1. dehydrated amorphous SiO2 with 1.4 free OH groups per nm² and strained, exposed Si atoms, tricarbonyl(trimethylenemethane)ruthenium adsorbed on a full inhibitor layer of aniline (bound by aniline → C6H6N* + H*; 1.4 per nm²), less one molecule per cell,, 1.45 nm² surface unit cell, gas-phase pressure of 10 Pa: transition-state theory on r2SCAN+rVV10 (remark: not checked against measurements; one patch of a glass that a learned potential made; the slab has a lower form; with estimated vibrations) log10(θ) at adsorption-desorption equilibrium for the intact molecule, 250 °C, reactions ignored -8.1
2. amorphous Si3N4 with 4.3 NH2 and 4.3 NH per 100 Å² of surface, MoCl5 adsorbed on a full inhibitor layer of hexafluoroacetylacetone (enol) (bound by Hhfac + NH2* → C5HO2F6* + NH3; 1.7 per nm²), 1.16 nm² surface unit cell, gas-phase pressure of 10 Pa: transition-state theory on r2SCAN+rVV10 (remark: not checked against measurements; one patch of a glass that a learned potential made; the slab has a lower form; with estimated vibrations) log10(θ) at adsorption-desorption equilibrium for the intact molecule, 400 °C, reactions ignored -8.6
3. bare W(110) surface, MoO2Cl2 adsorbed on a full inhibitor layer of (dimethylamino)trimethylsilane (bound by SiMe3(NMe2) → SiC5H14N* + ½ H2; 2.0 per nm²), 1.48 nm² surface unit cell, gas-phase pressure of 10 Pa: transition-state theory on optB88-vdW//r2SCAN+rVV10 (remark: not checked against measurements; with estimated vibrations) log10(θ) at adsorption-desorption equilibrium for the intact molecule, 400 °C, reactions ignored -2.2
4. a-Al2O3 (7.2 OH/nm²), MoCl5 adsorbed on a full inhibitor layer of 1,2,4-triazole (bound by triazole + OH* → C2H2N3* + H2O; 2.7 per nm²), 1.11 nm² surface unit cell, gas-phase pressure of 10 Pa: transition-state theory on r2SCAN+rVV10 (remark: not checked against measurements; one patch of a glass that a learned potential made; the slab has a lower form; with estimated vibrations) log10(θ) at adsorption-desorption equilibrium for the intact molecule, 400 °C, reactions ignored -1.0
5. bare Mo(110) surface, Mo(CO)6 adsorbed on a full inhibitor layer of pyridine (bound by pyridine → C5H4N* + ½ H2; 4.6 per nm²), less one molecule per cell,, 1.54 nm² surface unit cell, gas-phase pressure of 10 Pa: transition-state theory on r2SCAN+rVV10 (remark: not checked against measurements; it binds more strongly between the inhibitors; with estimated vibrations) log10(θ) at adsorption-desorption equilibrium for the intact molecule, 250 °C, reactions ignored -8.4
6. amorphous HfO2 with 6.7 OH per nm², H2O adsorbed on a full inhibitor layer of benzenethiol (bound by PhSH + OH* → C6H5S* + H2O; 4.2 per nm²), 1.19 nm² cell, gas at 10 Pa: transition-state theory on HSE06-D3(BJ)//r2SCAN+rVV10 (remark: r2SCAN+rVV10 missed its lab check on layers' densities and losses; one patch of a glass that a learned potential made) log10(θ) at adsorption-desorption equilibrium for the intact molecule, 250 °C, reactions ignored -3.2
7. bare Ru(0001) surface, tetrakis(tert-butoxo)hafnium adsorbed on a full inhibitor layer of ethanol (bound by EtOH → C2H5O* + ½ H2; 5.7 per nm²), 1.57 nm² surface unit cell, gas-phase pressure of 10 Pa: transition-state theory on r2SCAN+rVV10 (remark: not checked against measurements; with estimated vibrations) log10(θ) at adsorption-desorption equilibrium for the intact molecule, 250 °C, reactions ignored -9.5
8. a-Ta2O5 (4.7 OH/nm²), bis(acetylacetonato)dicarbonylruthenium adsorbed, 1.27 nm² surface unit cell, gas-phase pressure of 10 Pa: transition-state theory on ωB97M-V//r2SCAN+rVV10 (remark: not checked against measurements; crowded by its periodic images; one patch of a glass that a learned potential made; the slab has a lower form) log10(θ) at adsorption-desorption equilibrium for the intact molecule, 250 °C, reactions ignored -0.8
9. bare Cu(111) surface, HfCl4 adsorbed on a full inhibitor layer of butylamine (bound by BuNH2 → C4H10N* + ½ H2; 6.1 per nm²), less one molecule per cell,, 1.48 nm² surface unit cell, gas-phase pressure of 10 Pa: transition-state theory on rev-vdW-DF2//r2SCAN+rVV10 (remark: not checked against measurements; the adsorbed precursor has a lower state, perhaps behind a barrier; with estimated vibrations) log10(θ) at adsorption-desorption equilibrium for the intact molecule, 250 °C, reactions ignored -9.4
10. clean TiN(100) surface, MoOF4 adsorbed on a full inhibitor layer of acetylacetone (enol) (bound by Hacac → C5H7O2* + ½ H2; 3.4 per nm²), less one molecule per cell,, 1.78 nm² surface unit cell, gas-phase pressure of 10 Pa: transition-state theory on optB88-vdW//r2SCAN+rVV10 (remark: not checked against measurements; its electronic state is in doubt; with estimated vibrations) log10(θ) at adsorption-desorption equilibrium for the intact molecule, 400 °C, reactions ignored 0.0
11. amorphous Si2N2O with 1.7 NH2, 3.4 OH and 3.4 NH per nm², MoO2Cl2 adsorbed on a full inhibitor layer of (dimethylamino)trimethylsilane (bound by SiMe3(NMe2) + H* → SiC3H9* + C2H7N; 2.5 per nm²), 1.18 nm² cell, gas at 10 Pa: transition-state theory on HSE06-D3(BJ)//r2SCAN+rVV10 (remark: not checked against measurements; one patch of a glass that a learned potential made; the slab has a lower form; with estimated vibrations) log10(θ) at adsorption-desorption equilibrium for the intact molecule, 400 °C, reactions ignored -9.2
12. amorphous TiO2 with 4.1 OH per nm², HfCl4 adsorbed on a full inhibitor layer of aniline (bound by aniline + OH* → C6H6N* + H2O; 2.7 per nm²), less one molecule per cell,, 1.46 nm² cell, gas at 10 Pa: transition-state theory on rev-vdW-DF2//r2SCAN+rVV10 (remark: not checked against measurements; one patch of a glass that a learned potential made; with estimated vibrations) log10(θ) at adsorption-desorption equilibrium for the intact molecule, 250 °C, reactions ignored 0.0
13. Si(100)-(2×1):Cl with one Cl per dimer atom, Mo(CO)6 adsorbed, 1.18 nm² surface unit cell, gas-phase pressure of 10 Pa: transition-state theory on rev-vdW-DF2//r2SCAN+rVV10 (remark: not checked against measurements) log10(θ) at adsorption-desorption equilibrium for the intact molecule, 250 °C, reactions ignored -10.7